Simulation summary

- IrNa4SbO6 (C2): r2SCAN meta-GGA ⟨q_Bader⟩(Na) 0.87 e, ⟨q_Bader⟩(Ir) 1.33 e, ⟨q_Bader⟩(Sb) 2.87 e, ⟨q_Bader⟩(O) -1.28 e
- delta-aluminium hydroxide: r2SCAN meta-GGA ⟨q_Bader⟩(Al) 2.60 e, ⟨q_Bader⟩(O) -1.48 e, ⟨q_Bader⟩(H) 0.62 e
- Fe6MnP4 (P-6m2): r2SCAN meta-GGA ⟨q_Bader⟩(Mn) 0.95 e, ⟨q_Bader⟩(Fe) 0.38 e, ⟨q_Bader⟩(P) -0.81 e
- CaSr11Sb9 (Iba2): r2SCAN+rVV10 ⟨q_Bader⟩(Sr) 1.38 e, ⟨q_Bader⟩(Ca) 1.34 e, ⟨q_Bader⟩(Sb) -1.83 e
- KNa4Ag3F12 (Im-3): r2SCAN meta-GGA ⟨q_Bader⟩(K) 0.91 e, ⟨q_Bader⟩(Na) 0.90 e, ⟨q_Bader⟩(Ag) 1.31 e, ⟨q_Bader⟩(F) -0.70 e
- AuAg6 (R-3m): r2SCAN meta-GGA ⟨q_Bader⟩(Ag) 0.06 e, ⟨q_Bader⟩(Au) -0.37 e
- half-Heusler AlLiSi: r2SCAN meta-GGA ⟨q_Bader⟩(Li) 0.86 e, ⟨q_Bader⟩(Al) 1.75 e, ⟨q_Bader⟩(Si) -2.60 e
- Cd3Nd2Ba4Se10 (Cmc2_1): r2SCAN+rVV10 ⟨q_Bader⟩(Ba) 1.46 e, ⟨q_Bader⟩(Nd) 1.88 e, ⟨q_Bader⟩(Cd) 0.76 e, ⟨q_Bader⟩(Se) -1.19 e
- Ga3Mg2Y (P-3m1): r2SCAN meta-GGA ⟨q_Bader⟩(Y) 1.48 e, ⟨q_Bader⟩(Mg) 1.52 e, ⟨q_Bader⟩(Ga) -1.50 e
- As8Se9 (R-3m): r2SCAN+rVV10 ⟨q_Bader⟩(As) 0.46 e, ⟨q_Bader⟩(Se) -0.41 e
- Te6O11Br2 (Cmcm): r2SCAN+rVV10 ⟨q_Bader⟩(Te) 2.43 e, ⟨q_Bader⟩(Br) -0.60 e, ⟨q_Bader⟩(O) -1.22 e
- TaScLa2O7 (Imma): r2SCAN meta-GGA ⟨q_Bader⟩(La) 2.16 e, ⟨q_Bader⟩(Sc) 2.14 e, ⟨q_Bader⟩(Ta) 3.04 e, ⟨q_Bader⟩(O) -1.36 e
- Mo3ThCdO12 (P6_3/m): r2SCAN meta-GGA ⟨q_Bader⟩(Cd) 1.43 e, ⟨q_Bader⟩(Th) 2.99 e, ⟨q_Bader⟩(Mo) 2.75 e, ⟨q_Bader⟩(O) -1.06 e
- CrMg2N3 (Cmc2_1): r2SCAN meta-GGA ⟨q_Bader⟩(Mg) 1.71 e, ⟨q_Bader⟩(Cr) 1.79 e, ⟨q_Bader⟩(N) -1.74 e
- SnPt5Sc6 (P2/m): r2SCAN meta-GGA ⟨q_Bader⟩(Sc) 1.64 e, ⟨q_Bader⟩(Pt) -1.82 e, ⟨q_Bader⟩(Sn) -0.73 e
- MnMgBaTe3 (Cmcm): r2SCAN+rVV10 ⟨q_Bader⟩(Ba) 1.41 e, ⟨q_Bader⟩(Mg) 1.65 e, ⟨q_Bader⟩(Mn) 0.89 e, ⟨q_Bader⟩(Te) -1.32 e
- BYNO (Ba2YNbO6) (Pn-3): r2SCAN meta-GGA ⟨q_Bader⟩(Ba) 1.59 e, ⟨q_Bader⟩(Y) 2.21 e, ⟨q_Bader⟩(Nb) 2.87 e, ⟨q_Bader⟩(O) -1.38 e
- MgScY4 (P4/mmm): r2SCAN meta-GGA ⟨q_Bader⟩(Sc) -0.67 e, ⟨q_Bader⟩(Mg) -0.94 e
- Li4Dy3YS8 (R-3m): r2SCAN meta-GGA ⟨q_Bader⟩(Li) 0.91 e, ⟨q_Bader⟩(Dy) 1.95 e, ⟨q_Bader⟩(Y) 2.02 e, ⟨q_Bader⟩(S) -1.44 e
- Dy4Si3S12 (P21/c): r2SCAN meta-GGA ⟨q_Bader⟩(Dy) 2.00 e, ⟨q_Bader⟩(Si) 2.73 e, ⟨q_Bader⟩(S) -1.35 e
- Pa2LiKS5 (I4/mcm): r2SCAN meta-GGA ⟨q_Bader⟩(K) 0.84 e, ⟨q_Bader⟩(Li) 0.88 e, ⟨q_Bader⟩(Pa) 2.18 e, ⟨q_Bader⟩(S) -1.21 e
- Zn3Y2 (Cmcm): r2SCAN meta-GGA ⟨q_Bader⟩(Y) 1.53 e, ⟨q_Bader⟩(Zn) -1.02 e
- NdCdTl (P63/mmc): r2SCAN meta-GGA ⟨q_Bader⟩(Nd) 1.37 e, ⟨q_Bader⟩(Cd) -0.35 e, ⟨q_Bader⟩(Tl) -1.02 e
- LaMoFe11 (Imm2): r2SCAN meta-GGA ⟨q_Bader⟩(La) 1.36 e, ⟨q_Bader⟩(Mo) 0.24 e, ⟨q_Bader⟩(Fe) -0.15 e